Simulation summary

At the N12 level, LaRhSn2 [P21/m, #11] shows a DOS near EF (about ±0.4 eV) of 0.487 states/eV per atom. According to N12, a neutral As-on-B antisite in Ta3B2As [P63/mmc] (36-atom cell) has a DOS near EF (about ±0.4 eV) of 0.243 states/eV per atom. According to SOGGA, MgSbAs [Cmc21, #36] has a DOS near EF (about ±0.4 eV) of 0.191 states/eV per atom. According to vdW-DF2, an As atom occupying a Te lattice site (AsTe) (site 1 of 2) in NbW3Se6Te2 [P3m1, #156] (1 in 6) has a DOS near EF (about ±0.4 eV) of 0.428 states/eV per atom.